When a (110) slab of Co2Ni3 (I4/mmm) (6.9 Å film) is calculated with r2SCAN, the net magnetization is 1.21 μB/atom.
When MgTiZn2 (Fm-3m) is calculated with PBEsol, the C44 is 81.16 GPa, the Poisson's ratio (Voigt–Reuss–Hill average) is 0.257, the longitudinal acoustic velocity (polycrystalline average) is 5.470 km s⁻¹, the polycrystalline shear wave velocity is 3.129 km s⁻¹ and the Θ_D (elastic) is 414.1 K.
When Nb substituting for Pt in PtTe2 (P-3m1) (16.7% Nb) is calculated with r2SCAN+SOC, the density of states N(E) averaged over approximately E_F ± 0.4 eV is 0.351 states/eV per atom.
We ran r2SCAN on the (001) surface of Co3Si (Cmcm) (5.5 Å film) and found that its mean distance to the closest neighbouring atom is 2.380 Å, its slab thickness between the outermost nuclei is 3.832 Å and its shortest nearest-neighbor distance is 2.359 Å.
We ran LDA on Y4GaN3 (P63/mmc) and found that its density of states N(E) averaged over approximately E_F ± 0.4 eV is 0.310 states/eV per atom.
When NaLi2Nb3Rh3In3 (Imm2) is calculated with BLYP (remark: doubtful: it includes the strain energy of another functional's geometry), the mixing enthalpy with respect to F-43m LiNbRhIn and F-43m NaNbRhIn is 5.121 meV atom⁻¹.
We ran HISS on a (10-11) slab of Pt7Ag6 (R-3m) (13.5 Å film) (remark: doubtful: it includes the strain energy of another functional's geometry) and found that its specific surface energy is 1.34 J/m^2.
We ran HSE06 on a Ge_Mo center in MoO3-II (P21/m) (1 in 8) and found that its calculated largest E_g near the Fermi energy is 2.610 eV, its calculated energy of the lowest unoccupied state relative to the highest occupied state is 2.610 eV, its net magnetic moment of the simulation cell (spin only) is 2 Bohr magnetons and its maximum atom-resolved spin moment is 1.103 Bohr magnetons. Experiment gives undoped MoO3 (Pnma) a band gap of 2.9 eV (crystalline).